DFT results

ferroelectric orthorhombic hafnium(IV) oxide, pair made of magnesium substituting for hafnium and silicon substituting for hafnium, charge -3, C1 symmetry, local vibrational mode: the highest of 2, mainly a stretch of O-Si by PBEsol at r2SCAN's lattice (remark: its lab check passed, but had no case like this) => wave number within the harmonic approximation 787 cm-1
clean W(110), band of the symmetric W-C stretch of C bonded to Mo, O and three W (mixed with the skeletal bend at C bonded to Mo, O and three W; the lower in wavenumber of 2 such; one mode per cell) at the reacting site after the step Mo(CO)6 → Mo(CO)5* + CO*, 1.1 nm² surface cell by r2SCAN+rVV10 (remark: such values missed their lab check in r2SCAN+rVV10; the product may have lower forms) => wave number (harmonic) 542 cm-1
zinc-blende ZnSe in F-43m, Li on Zn's site next to N on Se's site, charge -1, C3v symmetry, local vibrational mode: the 3rd highest of 3, degenerate by HSE06 at r2SCAN's lattice (remark: the cell may be too small) => harmonic wavenumber for a supercell of 64 lattice sites with single-k-point sampling 334 cm-1
amorphous SiO2 with 4.1 OH/nm², band of the Si-O stretch of OH bonded to Hf and Si (one mode per cell) at the reacting site after the step O-H* + O-Hf(OH)3* → (O)2Hf(OH)2* + H2O (earlier: HfCl4 binds at O-H and loses Cl as HCl, then H2O replaces the grafted group's Cl with OH, releasing HCl (three times)), 1.5 nm² surface cell by rev-vdW-DF2 (remark: such values missed their lab check in r2SCAN+rVV10; one small patch, and a learned potential made the glass; the product may have lower forms) => wave number (harmonic) 839 cm-1
hydroxylated bixbyite Y2O3(111), with 3.1 bridging OH per nm², band of the bend of OH bonded to three Y (the higher in wavenumber of 2 such; one mode per cell) at the reacting site after the step O-H* + MoO2Cl2 → O-MoO2Cl* + HCl, 1.9 nm² cell by PBEsol (remark: such values missed their lab check in r2SCAN+rVV10; the product may have lower forms) => wave number (harmonic) 618 cm-1
2H-tungsten(IV) sulfide in P6_3/mmc, pair made of nitrogen substituting for sulfur and a vacancy on the tungsten sublattice, 2H polytype, at the measured lattice, charge 0, Cs symmetry, local vibrational mode: the 2nd highest of 2 by PBEsol => wave number within the harmonic approximation 484 cm-1
p(2×2)-O on Ru(0001) at a quarter monolayer in hcp hollows, band of the antisymmetric Ti-O stretch of O bonded to three Ru and Ti (mixed with the Ru-O stretch of O bonded to three Ru and Ti; one mode per cell) at the reacting site after the step TiCl4 → TiCl3* + Cl*, 1.0 nm² surface cell by r2SCAN+rVV10 (remark: such values missed their lab check in r2SCAN+rVV10; the product may have lower forms) => wave number (harmonic) 524 cm-1
diamond-cubic Ge in Fd-3m, B on Ge's site next to Bi on Ge's site, at the measured lattice, charge 0, C3v symmetry, local vibrational mode: the highest of 2, 2-fold degenerate by RPBE => harmonic wavenumber for a supercell of 64 lattice sites with single-k-point sampling 551 cm-1
amorphous InGaZnO4 with 6.9 OH/nm², band of the bend of OH bonded to Ga (one mode per cell) at the reacting site before the step O-Si(SiCl3)Cl2* + H2O → O-Si(SiCl3)Cl(OH)* + HCl (earlier: Si2Cl6 binds at O-H and loses Cl as HCl; SiCl3 = trichlorosilyl), 1.2 nm² surface cell by r2SCAN+rVV10 (remark: such values missed their lab check in r2SCAN+rVV10; one small patch, and a learned potential made the glass) => wave number (harmonic) 864 cm-1
clean Mo(110), band of the up-and-down vibration of H bonded to three Mo (mixed with the in-plane vibration of H bonded to three Mo; one mode per cell) at the reacting site before the step Et* + H* → C2H6 (earlier: C2H6 dissociates at a bond to H), 1.1 nm² surface cell by rev-vdW-DF2 (remark: such values missed their lab check in r2SCAN+rVV10) => wave number (harmonic) 1124 cm-1
clean Rh(111), band of the scissor of NH2 bonded to two Rh (2 modes per cell) at the reacting site after the step N2H4 → NH2* + NH2* (N2H4 dissociates at its N-N bond), 1.0 nm² surface cell by rev-vdW-DF2 (remark: such values missed their lab check in r2SCAN+rVV10; the product may have lower forms) => intensity-weighted ⟨ν̃_harm⟩ 1475 cm-1
zincblende indium monophosphide, pair made of oxygen substituting for phosphorus and silicon substituting for indium, charge +2, Cs symmetry, local vibrational mode: the 3rd highest of 7 found about its light atoms by r2SCAN (remark: the defect has a further local mode, which wasn't calculated) => wave number within the harmonic approximation 401 cm-1, harmonic wavenumber for a supercell of 64 lattice sites with single-k-point sampling 400 cm-1, harmonic vibrational frequency with ¹⁸O substituted for ¹⁶O at the defect O atom 398 cm-1, harmonic frequency with the defect's ²⁸Si replaced by ³⁰Si 394 cm-1
hafnium zirconate in Pc, pair made of tungsten substituting for hafnium and the oxygen self-interstitial, polar orthorhombic phase, Hf and Zr in alternate (001) planes, charge +2, at a 3-fold site of O, C1 symmetry, local vibrational mode: the only one, mainly a stretch of O-O by PBEsol at r2SCAN's lattice (remark: its lab check passed, but had no case like this) => wave number within the harmonic approximation 926 cm-1
clean Ir(111), band of the bend of CH bonded to two C and Ru (mixed with the bend of CH bonded to two C and Ir; the 2nd highest in wavenumber of 6 such; one mode per cell) at the reacting site after the step RuCp2 → Ru(C5H5)* + C5H5*, 1.0 nm² surface cell by rev-vdW-DF2 (remark: such values missed their lab check in r2SCAN+rVV10; the product may have lower forms) => wave number (harmonic) 1246 cm-1
otherwise H-covered Si(001)-2×1, band of the Si-H stretch of SiH bonded to three Si (one mode per cell) at the reacting site after the step H2O(g) → OH* + H* (at the two atoms of one dimer (bare Si and bare Ge)), 2.4 nm² cell by rev-vdW-DF2 (remark: the product may have lower forms) => wave number (harmonic) 2060 cm-1
periclase (magnesium monoxide), pair made of boron substituting for magnesium and scandium substituting for magnesium, charge +2, Cs symmetry, local vibrational mode: the 2nd highest of 4 by RPBE at r2SCAN's lattice (remark: its lab check passed, but had no case like this) => wave number within the harmonic approximation 1122 cm-1